Relaxed structures from a DFT study of these cases:
- a 2-atom Al cluster on Mo(110), with half a layer of O in threefold hollows (2×1)
- a single Al adatom on Mo(110), with half a layer of O in threefold hollows (2×1)
- a 3-atom Al cluster on Mo(110), with half a layer of O in threefold hollows (2×1)

They can include metastable forms and reference structures, such as a clean host or a free molecule. Learned potentials proposed many of the starting structures, and made any amorphous part.

A slab (AlMo64O8, net moment 0.7 μB), relaxed in r2SCAN+rVV10 with the first 32 atoms held:
73
Lattice="10.8912 0 0 -3.6304 10.2683 0 0 0 26.3" pbc="T T F"
Mo 0.908 1.284 2
Mo 3.63 1.284 2
Mo 6.353 1.284 2
Mo 9.076 1.284 2
Mo 0 3.851 2
Mo 2.723 3.851 2
Mo 5.446 3.851 2
Mo 8.168 3.851 2
Mo -0.908 6.418 2
Mo 1.815 6.418 2
Mo 4.538 6.418 2
Mo 7.261 6.418 2
Mo -1.815 8.985 2
Mo 0.908 8.985 2
Mo 3.63 8.985 2
Mo 6.353 8.985 2
Mo 0 0 4.223
Mo 2.723 0 4.223
Mo 5.446 0 4.223
Mo 8.168 0 4.223
Mo -0.908 2.567 4.223
Mo 1.815 2.567 4.223
Mo 4.538 2.567 4.223
Mo 7.261 2.567 4.223
Mo -1.815 5.134 4.223
Mo 0.908 5.134 4.223
Mo 3.63 5.134 4.223
Mo 6.353 5.134 4.223
Mo -2.723 7.701 4.223
Mo 0 7.701 4.223
Mo 2.723 7.701 4.223
Mo 5.446 7.701 4.223
Mo 3.617 1.294 6.438
Mo 9.056 1.294 6.432
Mo 2.703 3.866 6.425
Mo 8.15 3.861 6.428
Mo 1.795 6.437 6.418
Mo 7.248 6.44 6.423
Mo 0.893 9.001 6.436
Mo 6.337 9.006 6.428
Mo 0.908 1.288 6.484
Mo 6.343 1.299 6.5
Mo -0.006 3.855 6.475
Mo 5.444 3.86 6.487
Mo -0.908 6.422 6.48
Mo 4.545 6.435 6.472
Mo -1.818 8.992 6.485
Mo 3.625 8.99 6.487
Mo 5.337 0.089 8.642
Mo 10.779 0.063 8.632
Mo 9.858 2.645 8.627
Mo 4.41 2.664 8.635
Mo 3.479 5.23 8.586
Mo 8.97 5.218 8.633
Mo 2.621 7.777 8.638
Mo 8.058 7.776 8.635
Mo 1.827 2.519 8.691
Mo 7.296 2.541 8.724
Mo 0.92 5.099 8.688
Mo 6.396 5.116 8.66
Mo 5.447 7.634 8.698
Mo 0.02 7.67 8.691
Mo -0.885 10.231 8.702
Mo 4.561 10.224 8.706
O 1.291 0.896 9.81
O 6.761 0.901 9.819
O 0.404 3.467 9.802
O -0.5 6.044 9.814
O -1.419 8.606 9.81
O 4.041 8.602 9.819
O 5.958 3.49 10.003
O 5.071 5.97 10.02
Al 4.655 4.409 10.912

A slab (AlMo64O8), relaxed in r2SCAN+rVV10 with the first 32 atoms held:
73
Lattice="10.8912 0 0 -3.6304 10.2683 0 0 0 26.3" pbc="T T F"
Mo 0.908 1.284 2
Mo 3.63 1.284 2
Mo 6.353 1.284 2
Mo 9.076 1.284 2
Mo 0 3.851 2
Mo 2.723 3.851 2
Mo 5.446 3.851 2
Mo 8.168 3.851 2
Mo -0.908 6.418 2
Mo 1.815 6.418 2
Mo 4.538 6.418 2
Mo 7.261 6.418 2
Mo -1.815 8.985 2
Mo 0.908 8.985 2
Mo 3.63 8.985 2
Mo 6.353 8.985 2
Mo 0 0 4.223
Mo 2.723 0 4.223
Mo 5.446 0 4.223
Mo 8.168 0 4.223
Mo -0.908 2.567 4.223
Mo 1.815 2.567 4.223
Mo 4.538 2.567 4.223
Mo 7.261 2.567 4.223
Mo -1.815 5.134 4.223
Mo 0.908 5.134 4.223
Mo 3.63 5.134 4.223
Mo 6.353 5.134 4.223
Mo -2.723 7.701 4.223
Mo 0 7.701 4.223
Mo 2.723 7.701 4.223
Mo 5.446 7.701 4.223
Mo 3.614 1.304 6.432
Mo 9.061 1.296 6.426
Mo 2.716 3.869 6.43
Mo 8.153 3.866 6.43
Mo 1.798 6.436 6.424
Mo 7.239 6.432 6.427
Mo 0.9 8.999 6.432
Mo 6.341 9.002 6.447
Mo 0.892 1.282 6.47
Mo 6.354 1.292 6.49
Mo -0.007 3.861 6.471
Mo 5.45 3.856 6.487
Mo -0.913 6.422 6.476
Mo 4.535 6.427 6.485
Mo -1.823 8.987 6.465
Mo 3.624 8.998 6.494
Mo 10.802 0.152 8.642
Mo 1.792 2.548 8.646
Mo 9.894 2.635 8.63
Mo 3.517 5.233 8.621
Mo 8.96 5.219 8.628
Mo 2.616 7.771 8.633
Mo 8.059 7.761 8.619
Mo -0.909 10.189 8.642
Mo 5.309 0.103 8.683
Mo 7.273 2.535 8.683
Mo 4.401 2.604 8.713
Mo 0.927 5.1 8.687
Mo 6.37 5.088 8.691
Mo 0.026 7.658 8.691
Mo 5.465 7.663 8.708
Mo 4.573 10.235 8.699
O 6.795 0.902 9.819
O 0.403 3.489 9.812
O 5.877 3.487 9.824
O -0.512 6.038 9.801
O 4.937 6.042 9.809
O -1.433 8.564 9.795
O 4.024 8.611 9.814
O 1.504 0.906 10.031
Al 3.067 1.469 10.85

A slab (AlMo64O8), relaxed in RPBE with the first 32 atoms held:
73
Lattice="10.8912 0 0 -3.6304 10.2683 0 0 0 26.3" pbc="T T F"
Mo 0.908 1.284 2
Mo 3.63 1.284 2
Mo 6.353 1.284 2
Mo 9.076 1.284 2
Mo 0 3.851 2
Mo 2.723 3.851 2
Mo 5.446 3.851 2
Mo 8.168 3.851 2
Mo -0.908 6.418 2
Mo 1.815 6.418 2
Mo 4.538 6.418 2
Mo 7.261 6.418 2
Mo -1.815 8.985 2
Mo 0.908 8.985 2
Mo 3.63 8.985 2
Mo 6.353 8.985 2
Mo 0 0 4.223
Mo 2.723 0 4.223
Mo 5.446 0 4.223
Mo 8.168 0 4.223
Mo -0.908 2.567 4.223
Mo 1.815 2.567 4.223
Mo 4.538 2.567 4.223
Mo 7.261 2.567 4.223
Mo -1.815 5.134 4.223
Mo 0.908 5.134 4.223
Mo 3.63 5.134 4.223
Mo 6.353 5.134 4.223
Mo -2.723 7.701 4.223
Mo 0 7.701 4.223
Mo 2.723 7.701 4.223
Mo 5.446 7.701 4.223
Mo 0.91 1.287 6.529
Mo 3.613 1.296 6.479
Mo 6.343 1.297 6.546
Mo 9.053 1.296 6.472
Mo -0.004 3.852 6.521
Mo 2.703 3.866 6.467
Mo 5.445 3.858 6.532
Mo 8.146 3.863 6.471
Mo -0.908 6.421 6.524
Mo 1.794 6.436 6.456
Mo 4.545 6.429 6.516
Mo 7.242 6.44 6.466
Mo -1.816 8.989 6.53
Mo 0.891 9 6.476
Mo 3.627 8.988 6.531
Mo 6.336 9.007 6.468
Mo 5.335 0.09 8.717
Mo 10.776 0.072 8.705
Mo 9.858 2.647 8.703
Mo 4.405 2.657 8.709
Mo 3.48 5.229 8.66
Mo 8.961 5.226 8.703
Mo 2.622 7.777 8.712
Mo 8.054 7.78 8.709
Mo 1.822 2.524 8.774
Mo 7.289 2.549 8.804
Mo 0.913 5.1 8.764
Mo 6.374 5.118 8.751
Mo 5.445 7.646 8.776
Mo 0.01 7.672 8.767
Mo -0.897 10.232 8.781
Mo 4.55 10.234 8.779
O 1.297 0.898 9.926
O 6.757 0.902 9.933
O 0.403 3.468 9.917
O -0.498 6.04 9.925
O -1.417 8.605 9.926
O 4.04 8.608 9.93
O 5.964 3.497 10.111
O 5.081 5.995 10.129
Al 4.637 4.421 11.121

A slab (AlMo64O8), relaxed in PBEsol with the first 32 atoms held:
73
Lattice="10.8912 0 0 -3.6304 10.2683 0 0 0 26.3" pbc="T T F"
Mo 0.908 1.284 2
Mo 3.63 1.284 2
Mo 6.353 1.284 2
Mo 9.076 1.284 2
Mo 0 3.851 2
Mo 2.723 3.851 2
Mo 5.446 3.851 2
Mo 8.168 3.851 2
Mo -0.908 6.418 2
Mo 1.815 6.418 2
Mo 4.538 6.418 2
Mo 7.261 6.418 2
Mo -1.815 8.985 2
Mo 0.908 8.985 2
Mo 3.63 8.985 2
Mo 6.353 8.985 2
Mo 0 0 4.223
Mo 2.723 0 4.223
Mo 5.446 0 4.223
Mo 8.168 0 4.223
Mo -0.908 2.567 4.223
Mo 1.815 2.567 4.223
Mo 4.538 2.567 4.223
Mo 7.261 2.567 4.223
Mo -1.815 5.134 4.223
Mo 0.908 5.134 4.223
Mo 3.63 5.134 4.223
Mo 6.353 5.134 4.223
Mo -2.723 7.701 4.223
Mo 0 7.701 4.223
Mo 2.723 7.701 4.223
Mo 5.446 7.701 4.223
Mo 3.615 1.292 6.417
Mo 9.055 1.296 6.411
Mo 2.703 3.866 6.406
Mo 8.147 3.862 6.408
Mo 1.793 6.439 6.395
Mo 4.542 6.431 6.447
Mo 7.246 6.441 6.405
Mo 0.893 9.002 6.417
Mo 6.337 9.008 6.41
Mo 0.908 1.289 6.461
Mo 6.339 1.3 6.478
Mo -0.007 3.856 6.453
Mo 5.442 3.859 6.462
Mo -0.911 6.424 6.456
Mo -1.819 8.993 6.461
Mo 3.623 8.991 6.464
Mo 3.481 5.237 8.539
Mo 5.346 0.092 8.602
Mo 10.786 0.076 8.591
Mo 1.82 2.525 8.646
Mo 4.413 2.658 8.592
Mo 9.866 2.655 8.586
Mo 0.912 5.101 8.64
Mo 6.375 5.12 8.617
Mo 8.97 5.228 8.587
Mo 5.438 7.644 8.649
Mo 0.011 7.672 8.643
Mo 2.63 7.782 8.597
Mo 8.063 7.787 8.591
Mo 7.291 2.55 8.675
Mo -0.895 10.233 8.656
Mo 4.553 10.236 8.654
O 1.31 0.897 9.766
O 6.77 0.903 9.772
O 0.415 3.467 9.758
O -0.492 6.039 9.765
O -1.406 8.604 9.764
O 4.051 8.611 9.77
O 5.983 3.497 9.948
O 5.086 5.988 9.966
Al 4.632 4.401 10.867

A slab (Al2Mo64O8), relaxed in r2SCAN+rVV10 with the first 32 atoms held:
74
Lattice="10.8912 0 0 -3.6304 10.2683 0 0 0 26.3" pbc="T T F"
Mo 0.908 1.284 2
Mo 3.63 1.284 2
Mo 6.353 1.284 2
Mo 9.076 1.284 2
Mo 0 3.851 2
Mo 2.723 3.851 2
Mo 5.446 3.851 2
Mo 8.168 3.851 2
Mo -0.908 6.418 2
Mo 1.815 6.418 2
Mo 4.538 6.418 2
Mo 7.261 6.418 2
Mo -1.815 8.985 2
Mo 0.908 8.985 2
Mo 3.63 8.985 2
Mo 6.353 8.985 2
Mo 0 0 4.223
Mo 2.723 0 4.223
Mo 5.446 0 4.223
Mo 8.168 0 4.223
Mo -0.908 2.567 4.223
Mo 1.815 2.567 4.223
Mo 4.538 2.567 4.223
Mo 7.261 2.567 4.223
Mo -1.815 5.134 4.223
Mo 0.908 5.134 4.223
Mo 3.63 5.134 4.223
Mo 6.353 5.134 4.223
Mo -2.723 7.701 4.223
Mo 0 7.701 4.223
Mo 2.723 7.701 4.223
Mo 5.446 7.701 4.223
Mo 3.611 1.285 6.416
Mo 6.346 1.273 6.446
Mo 9.067 1.291 6.441
Mo 2.708 3.866 6.416
Mo 5.422 3.871 6.427
Mo 8.173 3.87 6.411
Mo 1.81 6.424 6.447
Mo 7.25 6.422 6.448
Mo 0.893 9.002 6.436
Mo 6.328 9.001 6.432
Mo 0.89 1.293 6.488
Mo 0.003 3.856 6.498
Mo -0.888 6.431 6.479
Mo 4.525 6.426 6.473
Mo -1.82 8.984 6.483
Mo 3.615 8.993 6.496
Mo 7.205 2.548 8.53
Mo 5.327 0.101 8.636
Mo 10.768 0.071 8.637
Mo 4.386 2.616 8.572
Mo 6.404 5.122 8.627
Mo 2.628 7.784 8.637
Mo 8.073 7.809 8.63
Mo 1.815 2.519 8.689
Mo 9.859 2.716 8.729
Mo 0.951 5.11 8.692
Mo 3.619 5.134 8.657
Mo 8.985 5.173 8.712
Mo 0.027 7.648 8.695
Mo 5.471 7.68 8.69
Mo -0.894 10.214 8.694
Mo 4.56 10.262 8.726
O 1.293 0.886 9.808
O 0.485 3.475 9.846
O 5.017 6.032 9.807
O -1.406 8.595 9.823
O 4.042 8.596 9.811
O -0.419 6.062 9.853
O 6.819 0.872 9.995
Al 7.86 3.912 10.736
Al 5.806 2.16 10.815
O 6.864 3.06 11.846

A slab (Al2Mo64O8), relaxed in RPBE with the first 32 atoms held:
74
Lattice="10.8912 0 0 -3.6304 10.2683 0 0 0 26.3" pbc="T T F"
Mo 0.908 1.284 2
Mo 3.63 1.284 2
Mo 6.353 1.284 2
Mo 9.076 1.284 2
Mo 0 3.851 2
Mo 2.723 3.851 2
Mo 5.446 3.851 2
Mo 8.168 3.851 2
Mo -0.908 6.418 2
Mo 1.815 6.418 2
Mo 4.538 6.418 2
Mo 7.261 6.418 2
Mo -1.815 8.985 2
Mo 0.908 8.985 2
Mo 3.63 8.985 2
Mo 6.353 8.985 2
Mo 0 0 4.223
Mo 2.723 0 4.223
Mo 5.446 0 4.223
Mo 8.168 0 4.223
Mo -0.908 2.567 4.223
Mo 1.815 2.567 4.223
Mo 4.538 2.567 4.223
Mo 7.261 2.567 4.223
Mo -1.815 5.134 4.223
Mo 0.908 5.134 4.223
Mo 3.63 5.134 4.223
Mo 6.353 5.134 4.223
Mo -2.723 7.701 4.223
Mo 0 7.701 4.223
Mo 2.723 7.701 4.223
Mo 5.446 7.701 4.223
Mo 0.89 1.292 6.535
Mo 3.612 1.285 6.457
Mo 6.349 1.275 6.489
Mo 9.063 1.291 6.485
Mo 0.004 3.855 6.545
Mo 2.705 3.866 6.455
Mo 5.423 3.869 6.466
Mo 8.173 3.871 6.454
Mo -0.889 6.427 6.524
Mo 1.807 6.426 6.488
Mo 4.526 6.424 6.518
Mo 7.249 6.423 6.489
Mo -1.819 8.983 6.527
Mo 0.89 9.002 6.475
Mo 3.615 8.993 6.544
Mo 6.325 9.002 6.474
Mo 4.387 2.622 8.65
Mo 7.197 2.558 8.614
Mo 5.327 0.108 8.709
Mo 10.764 0.076 8.716
Mo 3.615 5.138 8.731
Mo 6.396 5.125 8.7
Mo 2.625 7.79 8.712
Mo 8.07 7.817 8.704
Mo 8.179 0 8.815
Mo 1.811 2.524 8.769
Mo 9.858 2.72 8.804
Mo 0.944 5.114 8.771
Mo 8.985 5.181 8.799
Mo 0.017 7.65 8.773
Mo 5.462 7.681 8.77
Mo -0.902 10.218 8.774
O 1.294 0.886 9.924
O 5.02 6.021 9.922
O -1.404 8.596 9.937
O 4.044 8.593 9.93
O 0.489 3.476 9.963
O -0.406 6.068 9.977
O 6.816 0.879 10.122
Al 5.783 2.197 10.94
Al 7.855 3.946 10.862
O 6.843 3.108 12.011

A slab (Al2Mo64O8), relaxed in PBEsol with the first 32 atoms held:
74
Lattice="10.8912 0 0 -3.6304 10.2683 0 0 0 26.3" pbc="T T F"
Mo 0.908 1.284 2
Mo 3.63 1.284 2
Mo 6.353 1.284 2
Mo 9.076 1.284 2
Mo 0 3.851 2
Mo 2.723 3.851 2
Mo 5.446 3.851 2
Mo 8.168 3.851 2
Mo -0.908 6.418 2
Mo 1.815 6.418 2
Mo 4.538 6.418 2
Mo 7.261 6.418 2
Mo -1.815 8.985 2
Mo 0.908 8.985 2
Mo 3.63 8.985 2
Mo 6.353 8.985 2
Mo 0 0 4.223
Mo 2.723 0 4.223
Mo 5.446 0 4.223
Mo 8.168 0 4.223
Mo -0.908 2.567 4.223
Mo 1.815 2.567 4.223
Mo 4.538 2.567 4.223
Mo 7.261 2.567 4.223
Mo -1.815 5.134 4.223
Mo 0.908 5.134 4.223
Mo 3.63 5.134 4.223
Mo 6.353 5.134 4.223
Mo -2.723 7.701 4.223
Mo 0 7.701 4.223
Mo 2.723 7.701 4.223
Mo 5.446 7.701 4.223
Mo 3.612 1.285 6.397
Mo 6.345 1.273 6.419
Mo 9.065 1.292 6.422
Mo 2.706 3.866 6.396
Mo 5.42 3.871 6.407
Mo 8.174 3.872 6.389
Mo 1.809 6.425 6.428
Mo 7.25 6.424 6.428
Mo 0.891 9.001 6.416
Mo 6.328 9.003 6.414
Mo 0.888 1.295 6.467
Mo 0.004 3.857 6.474
Mo -0.89 6.432 6.453
Mo 4.522 6.426 6.451
Mo -1.822 8.986 6.459
Mo 3.613 8.993 6.473
Mo 4.391 2.619 8.537
Mo 7.196 2.552 8.482
Mo 5.336 0.112 8.59
Mo 10.774 0.082 8.599
Mo 1.812 2.525 8.645
Mo 0.94 5.115 8.646
Mo 3.623 5.138 8.614
Mo 6.394 5.129 8.58
Mo 0.015 7.653 8.648
Mo 5.464 7.683 8.644
Mo 2.633 7.792 8.596
Mo 8.08 7.821 8.589
Mo -0.903 10.219 8.65
Mo 9.868 2.725 8.68
Mo 8.991 5.185 8.664
Mo 4.55 10.266 8.68
O 1.307 0.889 9.766
O 0.486 3.475 9.8
O 5.022 6.034 9.76
O -0.415 6.061 9.808
O -1.393 8.598 9.78
O 4.054 8.598 9.765
O 6.836 0.874 9.943
Al 7.879 3.914 10.675
Al 5.811 2.175 10.766
O 6.885 3.065 11.808

A slab (Al3Mo64O8), relaxed in r2SCAN+rVV10 with the first 32 atoms held:
75
Lattice="10.8912 0 0 -3.6304 10.2683 0 0 0 26.3" pbc="T T F"
Mo 0.908 1.284 2
Mo 3.63 1.284 2
Mo 6.353 1.284 2
Mo 9.076 1.284 2
Mo 0 3.851 2
Mo 2.723 3.851 2
Mo 5.446 3.851 2
Mo 8.168 3.851 2
Mo -0.908 6.418 2
Mo 1.815 6.418 2
Mo 4.538 6.418 2
Mo 7.261 6.418 2
Mo -1.815 8.985 2
Mo 0.908 8.985 2
Mo 3.63 8.985 2
Mo 6.353 8.985 2
Mo 0 0 4.223
Mo 2.723 0 4.223
Mo 5.446 0 4.223
Mo 8.168 0 4.223
Mo -0.908 2.567 4.223
Mo 1.815 2.567 4.223
Mo 4.538 2.567 4.223
Mo 7.261 2.567 4.223
Mo -1.815 5.134 4.223
Mo 0.908 5.134 4.223
Mo 3.63 5.134 4.223
Mo 6.353 5.134 4.223
Mo -2.723 7.701 4.223
Mo 0 7.701 4.223
Mo 2.723 7.701 4.223
Mo 5.446 7.701 4.223
Mo 6.37 1.266 6.434
Mo 0.026 3.849 6.414
Mo 5.407 3.848 6.445
Mo 8.192 3.852 6.421
Mo -0.893 6.406 6.436
Mo 7.25 6.425 6.443
Mo -1.812 8.996 6.441
Mo 6.353 8.986 6.423
Mo 0.888 1.302 6.48
Mo 3.636 1.262 6.476
Mo 9.107 1.283 6.467
Mo 2.725 3.848 6.461
Mo 1.834 6.409 6.491
Mo 4.545 6.426 6.487
Mo 0.903 8.969 6.453
Mo 3.646 8.975 6.462
Mo 7.215 2.609 8.503
Mo -1.726 5.115 8.54
Mo 2.726 0.007 8.616
Mo 1.772 2.586 8.612
Mo 6.449 5.092 8.611
Mo 8.134 7.714 8.583
Mo 4.607 2.522 8.657
Mo 9.89 2.633 8.711
Mo 3.679 5.016 8.75
Mo 0.92 5.118 8.66
Mo 2.787 7.637 8.669
Mo -0.011 7.733 8.678
Mo 5.44 7.717 8.704
Mo -3.59 10.181 8.664
Mo 1.82 10.247 8.708
Mo 4.535 10.17 8.656
O 1.307 0.985 9.802
O 1.335 6.723 9.809
O 8.454 1.666 9.949
O 4.136 6.707 9.868
O 0.363 9.354 9.855
O 4.08 3.686 10.327
Al 6.817 1.18 10.744
Al 7.56 6.453 10.67
Al 5.725 3.63 10.995
O 6.4 5.218 10.978
O 6.319 2.317 11.923

A slab (Al3Mo64O8), relaxed in r2SCAN+rVV10 with the first 32 atoms held:
75
Lattice="10.8912 0 0 -3.6304 10.2683 0 0 0 26.3" pbc="T T F"
Mo 0.908 1.284 2
Mo 3.63 1.284 2
Mo 6.353 1.284 2
Mo 9.076 1.284 2
Mo 0 3.851 2
Mo 2.723 3.851 2
Mo 5.446 3.851 2
Mo 8.168 3.851 2
Mo -0.908 6.418 2
Mo 1.815 6.418 2
Mo 4.538 6.418 2
Mo 7.261 6.418 2
Mo -1.815 8.985 2
Mo 0.908 8.985 2
Mo 3.63 8.985 2
Mo 6.353 8.985 2
Mo 0 0 4.223
Mo 2.723 0 4.223
Mo 5.446 0 4.223
Mo 8.168 0 4.223
Mo -0.908 2.567 4.223
Mo 1.815 2.567 4.223
Mo 4.538 2.567 4.223
Mo 7.261 2.567 4.223
Mo -1.815 5.134 4.223
Mo 0.908 5.134 4.223
Mo 3.63 5.134 4.223
Mo 6.353 5.134 4.223
Mo -2.723 7.701 4.223
Mo 0 7.701 4.223
Mo 2.723 7.701 4.223
Mo 5.446 7.701 4.223
Mo 3.615 1.289 6.441
Mo 9.076 1.299 6.44
Mo 2.703 3.867 6.439
Mo 8.151 3.864 6.438
Mo -0.918 6.403 6.442
Mo 1.801 6.419 6.441
Mo 7.235 6.42 6.417
Mo -1.83 9.003 6.431
Mo 0.913 9.003 6.407
Mo 6.337 8.996 6.41
Mo 0.896 1.291 6.47
Mo 6.368 1.296 6.484
Mo 5.44 3.848 6.482
Mo -0.015 3.861 6.498
Mo 4.521 6.432 6.498
Mo 3.639 8.993 6.493
Mo 4.457 2.664 8.631
Mo 9.891 2.656 8.641
Mo 3.512 5.219 8.647
Mo 8.97 5.256 8.627
Mo -0.022 7.686 8.552
Mo 8.007 7.749 8.561
Mo -0.854 10.241 8.624
Mo 10.876 0.005 8.657
Mo 5.325 0.057 8.665
Mo 1.85 2.54 8.686
Mo 7.28 2.489 8.691
Mo 0.933 5.127 8.733
Mo 6.373 5.076 8.693
Mo 5.452 7.669 8.719
Mo 2.604 7.816 8.696
Mo 4.606 10.246 8.65
O 1.394 0.884 9.807
O 0.424 3.455 9.811
O 5.893 3.45 9.824
O 4.95 6.018 9.819
O 6.946 0.847 10.041
O -0.432 6.007 10.009
O 4.145 8.623 10.034
Al -1.475 7.296 10.79
Al 0.611 9.049 10.849
Al 3.089 9.668 11.099
O -0.49 8.2 11.87

A slab (Al3Mo64O8), relaxed in RPBE with the first 32 atoms held:
75
Lattice="10.8912 0 0 -3.6304 10.2683 0 0 0 26.3" pbc="T T F"
Mo 0.908 1.284 2
Mo 3.63 1.284 2
Mo 6.353 1.284 2
Mo 9.076 1.284 2
Mo 0 3.851 2
Mo 2.723 3.851 2
Mo 5.446 3.851 2
Mo 8.168 3.851 2
Mo -0.908 6.418 2
Mo 1.815 6.418 2
Mo 4.538 6.418 2
Mo 7.261 6.418 2
Mo -1.815 8.985 2
Mo 0.908 8.985 2
Mo 3.63 8.985 2
Mo 6.353 8.985 2
Mo 0 0 4.223
Mo 2.723 0 4.223
Mo 5.446 0 4.223
Mo 8.168 0 4.223
Mo -0.908 2.567 4.223
Mo 1.815 2.567 4.223
Mo 4.538 2.567 4.223
Mo 7.261 2.567 4.223
Mo -1.815 5.134 4.223
Mo 0.908 5.134 4.223
Mo 3.63 5.134 4.223
Mo 6.353 5.134 4.223
Mo -2.723 7.701 4.223
Mo 0 7.701 4.223
Mo 2.723 7.701 4.223
Mo 5.446 7.701 4.223
Mo 0.898 1.288 6.515
Mo 3.616 1.289 6.483
Mo 6.367 1.293 6.526
Mo 9.073 1.298 6.483
Mo 5.442 3.848 6.524
Mo -0.014 3.86 6.547
Mo 2.699 3.867 6.481
Mo 8.148 3.863 6.478
Mo -0.915 6.404 6.482
Mo 1.797 6.419 6.486
Mo 4.521 6.431 6.546
Mo 7.235 6.421 6.457
Mo -1.828 9.002 6.468
Mo 0.914 9.003 6.45
Mo 3.639 8.992 6.538
Mo 6.333 8.997 6.452
Mo -0.03 7.692 8.639
Mo 8.009 7.754 8.638
Mo 10.873 0.008 8.73
Mo 4.456 2.669 8.702
Mo 9.891 2.661 8.712
Mo 3.509 5.221 8.723
Mo 8.974 5.263 8.7
Mo -0.857 10.242 8.7
Mo 4.597 10.245 8.736
Mo 5.335 0.061 8.757
Mo 1.841 2.538 8.766
Mo 7.273 2.493 8.767
Mo 0.923 5.13 8.824
Mo 6.366 5.08 8.77
Mo 5.451 7.671 8.803
Mo 2.602 7.823 8.774
O 1.398 0.871 9.923
O 0.425 3.45 9.93
O 5.896 3.453 9.934
O 4.949 6.015 9.933
O -0.433 6.011 10.138
O 6.966 0.871 10.165
O 4.161 8.617 10.16
Al -1.506 7.331 10.915
Al 0.592 9.081 10.967
Al 3.098 9.678 11.258
O -0.523 8.249 12.033

A slab (Al3Mo64O8), relaxed in PBEsol with the first 32 atoms held:
75
Lattice="10.8912 0 0 -3.6304 10.2683 0 0 0 26.3" pbc="T T F"
Mo 0.908 1.284 2
Mo 3.63 1.284 2
Mo 6.353 1.284 2
Mo 9.076 1.284 2
Mo 0 3.851 2
Mo 2.723 3.851 2
Mo 5.446 3.851 2
Mo 8.168 3.851 2
Mo -0.908 6.418 2
Mo 1.815 6.418 2
Mo 4.538 6.418 2
Mo 7.261 6.418 2
Mo -1.815 8.985 2
Mo 0.908 8.985 2
Mo 3.63 8.985 2
Mo 6.353 8.985 2
Mo 0 0 4.223
Mo 2.723 0 4.223
Mo 5.446 0 4.223
Mo 8.168 0 4.223
Mo -0.908 2.567 4.223
Mo 1.815 2.567 4.223
Mo 4.538 2.567 4.223
Mo 7.261 2.567 4.223
Mo -1.815 5.134 4.223
Mo 0.908 5.134 4.223
Mo 3.63 5.134 4.223
Mo 6.353 5.134 4.223
Mo -2.723 7.701 4.223
Mo 0 7.701 4.223
Mo 2.723 7.701 4.223
Mo 5.446 7.701 4.223
Mo 0.894 1.291 6.449
Mo 3.615 1.292 6.421
Mo 9.075 1.3 6.42
Mo 2.702 3.868 6.42
Mo 8.149 3.862 6.421
Mo -0.919 6.403 6.414
Mo 1.797 6.418 6.421
Mo 7.235 6.42 6.398
Mo -1.831 9.004 6.411
Mo 0.915 9.005 6.386
Mo 6.334 8.997 6.392
Mo 6.366 1.295 6.456
Mo 5.439 3.85 6.457
Mo -0.017 3.861 6.476
Mo 4.519 6.434 6.477
Mo 3.639 8.994 6.467
Mo -0.032 7.688 8.507
Mo 8.011 7.752 8.528
Mo 10.88 0.009 8.614
Mo 5.337 0.066 8.625
Mo 1.842 2.543 8.641
Mo 7.266 2.491 8.643
Mo 4.463 2.674 8.588
Mo 9.897 2.662 8.596
Mo 6.365 5.082 8.648
Mo 3.518 5.226 8.606
Mo 8.982 5.268 8.584
Mo 2.611 7.823 8.646
Mo -0.859 10.249 8.578
Mo 4.595 10.249 8.606
Mo 0.923 5.13 8.687
Mo 5.45 7.673 8.674
O 1.4 0.886 9.759
O 0.432 3.456 9.763
O 5.902 3.456 9.777
O 4.96 6.019 9.773
O 6.95 0.858 9.988
O -0.414 6.008 9.96
O 4.153 8.614 9.977
Al -1.476 7.307 10.746
Al 0.606 9.054 10.776
Al 3.086 9.664 11.055
O -0.477 8.207 11.836
